Simulation summary

formula  symmetry  case  functional  remark  result
2H-MoSe₂  -  gold dopant on a molybdenum site  DD-RSH-CAM  this charge state isn't settled  distance from the Au atom to its nearest neighbour, Se (charge -2) 2.45 Å; displacement of the Au atom from the lattice site (charge -2) 0.59 Å
MgZn7Se8  F-43m  Au on Zn's site, an ordered alloy, on the 4b site with 4 Se neighbours at a mean 2.47 Å  DFT-HSE06  -  distance from the Au atom to its nearest neighbour, Se (charge +1) 2.52 Å; displacement of the Au atom from the lattice site (charge +1) 0.11 Å; distance from the Au atom to its nearest neighbour, Se (charge 0) 2.55 Å; displacement of the Au atom from the lattice site (charge 0) 0.06 Å; distance from the Au atom to its nearest neighbour, Se (charge -1) 2.52 Å; displacement of the Au atom from the lattice site (charge -1) 0.10 Å